Simulation summary

According to r2SCAN, the non-dissociated screw dislocation in cubic GaAs (gallium arsenide) in F-43m (Burgers vector 1/2⟨110⟩, line along ⟨110⟩, core structure: shuffle set, in the middle of a six-membered ring, dipole array with cores 20 Å apart) (remark: the same calculation in HSE06 missed its lab check) has an E_HOMO − E_VBM(bulk), with bulk Eg = 0.96 eV of 0.16 eV and a LUMO energy above the bulk valence-band edge, with a bulk bandgap of 0.96 eV of 0.69 eV.